Calculated properties

Calculations on TiSiN₂O [Cm] with DFT-PBE yield a density of 2.990 g/cm³, a mean distance to the nearest neighbour of 1.731 Å, a lattice constant a of 5.364 Å, a lattice constant b of 9.617 Å, a lattice constant c of 5.238 Å and a β of the conventional cell of 99.60 °.

With DFT-PBE, we obtain for the CsCl-type cobalt monosilicide(110) surface [Pm3̄m] (5.9 Å thick) a density of states within about 0.2 eV of the Fermi level of 0.658 states/eV per atom, a spin polarisation near the Fermi level of 4.78 % and a largest spin moment on one atom of 0.181 μB.

Calculations on WSTe [P6₃mc] with LDA (VWN) yield a computed band gap of 0.46 eV.

With DFT-PBEsol, we obtain for a two-dimensional crystal of ordered Hf₀.₅Zr₀.₅O₂ a mean electron effective mass of 1.41 electron masses.

Calculations on Ti2WNbSi4 [Pmm2] with DFT-PBE yield a density of states within about 0.4 eV of the Fermi level of 0.515 states/eV per atom.

Calculations on the (100) surface of TiTa2W3 [P2/m] (5.6 Å film) with DFT-PBEsol yield a work function of 3.93 eV.

Calculations on the titanium dioxide-II(001) surface [Pbcn] (9.8 Å thick) with DFT-r2SCAN (remark: doubtful: it includes the strain energy of another functional's geometry) yield a surface energy of 1.32 J/m². In the lab, TiO2 (rutile, P42/mnm) shows a mean surface energy of 2.2 J/m² (calorimetry).

Calculations on the gold(111) surface [Fm3̄m] (7.1 Å thick) with WC (remark: doubtful: it includes the strain energy of another functional's geometry) yield a surface energy of 0.94 J/m². In experiments on Au (Fm-3m), the mean surface energy is 1.35 J/m² (solid-vapor).